Simulation summary

DFT (r2SCAN) run on Cu2La2O5 [No. 55], Au_Cu defect, 1/8 substitution finished: cell length a = 5.476 Å, unit cell dimension b = 10.55 Å, c-axis lattice parameter = 3.925 Å, average distance from the impurity site to the 4 nearest atoms = 2.041 Å, relative change in volume per atom = 1.984 %